Calculated properties

crystal & space group & case & functional & remark & isotropic ³¹P hyperfine coupling a [MHz] & axial ³¹P hyperfine coupling b (A∥ = a + 2b) [MHz] \\
\hline
zinc-blende GaP & F-43m & O on P's site next to S on P's site, charge +1, spin 1/2, about Cs symmetry, nucleus: P with 4 Ga at 2.36 Å, 5.98 Å from the atom with the most spin, mean of 2 alike & DD-PBE0 on HSE06 geometries & this charge is never the stable one; the isotropic part lacks core polarization & 44.5 & 5.66 \\